First-principles data

At the rev-vdW-DF2 level, the band of the Si-H stretch of SiH bonded to three Si (one mode per cell) at the reacting site after the step BH3(g) → BH2* + H* (at the two atoms of one dimer (bare Si and bare Si)) on clean (2 × 1) Si(001) surface (2.4 nm² cell) (remark: the product may have lower forms) shows a harmonic frequency of 2053 cm^-1.